Formula & Case & Theory & Remark & Lower limit of log10 of the uptake rate on TiN(100) over that on Si$_{3}$N$_{4}$ at 150 °C & Lower limit of log10 of the uptake rate on TiN(100) over that on Si$_{3}$N$_{4}$ at 250 °C & Lower limit of log10 of the uptake rate on TiN(100) over that on Si$_{3}$N$_{4}$ at 350 °C & Upper estimate of the log10 relative uptake rate, TiN (100) versus Si$_{3}$N$_{4}$, at 150 °C & Upper estimate of the log10 relative uptake rate, TiN (100) versus Si$_{3}$N$_{4}$, at 250 °C & Upper estimate of the log10 relative uptake rate, TiN (100) versus Si$_{3}$N$_{4}$, at 350 °C \\
\hline
bare TiN(100) surface relative to an amorphous Si$_{3}$N$_{4}$ surface with NH$_{2}$ and NH densities of 4.3 and 4.3 nm⁻² & initial uptake of (1-ethyl-1,4-cyclohexadiene)(ethylbenzene)ruthenium after the inhibitor butanal (100 Pa; a layer with a one-molecule gap in each cell wherever it stays), precursor at 10 Pa & transition-state theory on optB88-vdW//r²SCAN+rVV10 (no better than guessing on published processes) & r2SCAN+rVV10 missed its lab check on sticking probabilities; first steps on ideal surfaces, not a film's selectivity; one patch of a glass that a learned potential made; the limits are for a further step that takes 1 s or no time; the slab has a lower form; this approach missed its lab check on selectivity; uptake on Si3N4 is rough; uptake on TiN(100) is rough & -16.8 & -13.3 & -11.0 & -10.2 & -9.5 & -8.9 \\